Calculated properties

monoclinic HfO2, Rh-on-Hf substitution, net spin 1 μB at charge 0 and 0 μB at charge -1; HSE06 (remark: such values missed their lab check); free-to-bound emission linewidth at 0 K (electron capture in charge state 0): 0.52 eV
beta-Si3N4 in P6_3/m, Nb-on-Si substitution, net spin 0 μB at charge -3 and 1 μB at charge -4, in a metastable form at charge -3; HSE06 (remark: one charge is never the lowest (negative U); an unsure charge correction; such values missed their lab check); emission linewidth at 0 K for hole capture by the -4 charge state: 0.53 eV